DFT results

r²SCAN+rVV10 predicts that Ac3SnN (Pm-3m) has an average Bader charge of Ac of 1.35 e, an average Bader charge of Sn of -2.05 e and an average Bader charge of N of -2.00 e.

r2SCAN predicts that cubic perovskite barium lithium hydride has an average Bader charge of Li of 0.87 e, an average Bader charge of Ba of 1.40 e and an average Bader charge of H of -0.76 e.

r2SCAN predicts that tetragonal TiIr₄Zn₂Sn (P4/mmm, #123) has an average Bader charge of Ti of 1.64 e, an average Bader charge of Ir of -0.96 e, an average Bader charge of Zn of 0.59 e and an average Bader charge of Sn of 1.01 e.

r2SCAN predicts that triclinic Pd₄Au₅In (P1̄, #2) has an average Bader charge of Pd of -0.04 e, an average Bader charge of Au of -0.15 e and an average Bader charge of In of 0.93 e.

r2SCAN predicts that tetragonal Cu₂Au₄Ga (I4/mmm, #139) has an average Bader charge of Cu of 0.37 e, an average Bader charge of Au of -0.37 e and an average Bader charge of Ga of 0.75 e.

r²SCAN+rVV10 gives Er6CoBr10 (P-1) an average Bader charge of Er of 1.67 e, an average Bader charge of Co of -2.64 e and an average Bader charge of Br of -0.74 e.

r2SCAN gives trigonal La₂Ag₂SnSi (P3m1, #156) an average Bader charge of La of 1.55 e, an average Bader charge of Ag of -0.63 e, an average Bader charge of Sn of -0.83 e and an average Bader charge of Si of -1.01 e.

r2SCAN predicts that RbKCaF4 (I4mm) has an average Bader charge of Rb of 0.90 e, an average Bader charge of K of 0.90 e, an average Bader charge of Ca of 1.65 e and an average Bader charge of F of -0.86 e.

r2SCAN gives orthorhombic YRu₂B₂ (Fddd, #70) an average Bader charge of Y of 1.80 e, an average Bader charge of Ru of -0.53 e and an average Bader charge of B of -0.38 e.

r²SCAN+rVV10 gives cubic KTaBr₆ (F4̄3m, #216) an average Bader charge of K of 0.89 e, an average Bader charge of Ta of 2.33 e and an average Bader charge of Br of -0.54 e.

r²SCAN+rVV10 gives rhombohedral K₄Pa₃ZrTe₈ (R3̄m, #166) an average Bader charge of K of 0.78 e, an average Bader charge of Pa of 1.75 e, an average Bader charge of Zr of 1.53 e and an average Bader charge of Te of -1.24 e.

r2SCAN predicts that tetragonal LaCuGa₃ (I4mm, #107) has an average Bader charge of La of 1.47 e, an average Bader charge of Cu of -0.58 e and an average Bader charge of Ga of -0.30 e.

r²SCAN+rVV10 gives orthorhombic C₈H₈Cl₄N₄Pt (Cmce, #64) an average Bader charge of Pt of 1.19 e, an average Bader charge of C of 0.55 e, an average Bader charge of N of -1.25 e, an average Bader charge of H of 0.14 e and an average Bader charge of Cl of -0.44 e.

r2SCAN gives cubic Mn₃Zn₂N (P4₁32, #213) an average Bader charge of Mn of 0.72 e, an average Bader charge of Zn of -0.30 e and an average Bader charge of N of -1.55 e.

r2SCAN gives La2Au4Zn3Ge (P-4m2) an average Bader charge of La of 1.67 e, an average Bader charge of Au of -1.04 e, an average Bader charge of Zn of 0.27 e and an average Bader charge of Ge of 0.00 e.

r²SCAN+U gives Rb2MnV2O7 (P42/mnm) an average Bader charge of Rb of 0.89 e, an average Bader charge of Mn of 1.56 e, an average Bader charge of V of 2.26 e and an average Bader charge of O of -1.12 e.

r²SCAN+rVV10 predicts that trigonal Cs₃Ag₂PdBr₉ (P3̄m1, #164) has an average Bader charge of Cs of 0.85 e, an average Bader charge of Ag of 0.62 e, an average Bader charge of Pd of 0.63 e and an average Bader charge of Br of -0.49 e.

r2SCAN predicts that rhombohedral RbLi₆SbO₆ (R3̄m, #166) has an average Bader charge of Rb of 0.78 e, an average Bader charge of Li of 0.88 e, an average Bader charge of Sb of 2.98 e and an average Bader charge of O of -1.51 e.

r²SCAN+rVV10 predicts that triclinic RbTlHg₂Cl₈ (P1̄, #2) has an average Bader charge of Rb of 0.88 e, an average Bader charge of Tl of 1.38 e, an average Bader charge of Hg of 0.91 e and an average Bader charge of Cl of -0.51 e.

r2SCAN predicts that monoclinic Li₂HfS₃ (C2/m, #12) has an average Bader charge of Li of 0.91 e, an average Bader charge of Hf of 2.28 e and an average Bader charge of S of -1.36 e.

r2SCAN predicts that rhombohedral LaCe₃Ac₄N₈ (R3̄m, #166) has an average Bader charge of La of 1.78 e, an average Bader charge of Ce of 1.87 e, an average Bader charge of Ac of 1.82 e and an average Bader charge of N of -1.84 e.

r2SCAN gives cubic MgNbRuIr (F4̄3m, #216) an average Bader charge of Mg of 1.61 e, an average Bader charge of Nb of 1.40 e, an average Bader charge of Ru of -1.08 e and an average Bader charge of Ir of -1.93 e.

r2SCAN gives Mn2Hg5 (P4/mbm) an average Bader charge of Mn of 0.78 e and an average Bader charge of Hg of -0.31 e.

r2SCAN predicts that Sc3NiIr2Al3 (P-62m) has an average Bader charge of Sc of 1.60 e, an average Bader charge of Ni of -3.16 e, an average Bader charge of Ir of -2.96 e and an average Bader charge of Al of 1.43 e.

r²SCAN+U gives triclinic Sr₃LaMn₂Ti₂O₁₂ (P1, #1) an average Bader charge of Sr of 1.62 e, an average Bader charge of La of 2.17 e, an average Bader charge of Mn of 1.92 e, an average Bader charge of Ti of 2.36 e and an average Bader charge of O of -1.30 e.

r2SCAN predicts that Sm-type terbium metal has an average Bader charge of Tb of 0.00 e.

r2SCAN predicts that tetragonal ScTiZnAl (I4̄m2, #119) has an average Bader charge of Sc of 1.33 e, an average Bader charge of Ti of 0.82 e, an average Bader charge of Zn of -1.20 e and an average Bader charge of Al of -0.95 e.

r2SCAN gives orthorhombic RhPd₁₄Sn (Amm2, #38) an average Bader charge of Rh of -0.05 e, an average Bader charge of Pd of -0.06 e and an average Bader charge of Sn of 0.93 e.

r2SCAN predicts that orthorhombic Mg₃Ir₂In (Cmmm, #65) has an average Bader charge of Mg of 1.59 e, an average Bader charge of Ir of -2.04 e and an average Bader charge of In of -0.68 e.

r2SCAN predicts that tetragonal Y₃Au₂Ga (P4/mmm, #123) has an average Bader charge of Y of 1.65 e, an average Bader charge of Au of -1.75 e and an average Bader charge of Ga of -1.47 e.

r²SCAN+rVV10 predicts that triclinic C₁₁H₁₁ClN₅O₇Re (P1̄, #2) has an average Bader charge of Re of 1.60 e, an average Bader charge of C of 0.50 e, an average Bader charge of O of -1.12 e, an average Bader charge of N of -0.96 e, an average Bader charge of H of 0.20 e and an average Bader charge of Cl of 3.30 e.

r²SCAN+rVV10 gives Ba2LaAl2P4 (C2/m) an average Bader charge of Ba of 1.29 e, an average Bader charge of La of 1.63 e, an average Bader charge of Al of 2.03 e and an average Bader charge of P of -2.07 e.